complex of one nitrogen vacancy and 2 hydrogen atoms near the interface of Al2O3 on Al0.25Ga0.75N(0001), depth 1.5 Å in the Al0.25Ga0.75N, Ga-polar (0001) face against Al2O3, interface 1
functional: HSE06
remark: one site in one model; the defect moves or rebonds away from this site; includes a wider rearrangement of the stack; a lower state of another sort isn't counted; an unsure charge correction; the passivant doesn't stay bonded at the defect; its depth differs with its charge; not checked against measurements
binding energy (positive if bound) relative to 2 separate atoms of interstitial H 5.0 Å into the Al0.25Ga0.75N (Fermi level at the VBM of Al0.25Ga0.75N): 1.24 eV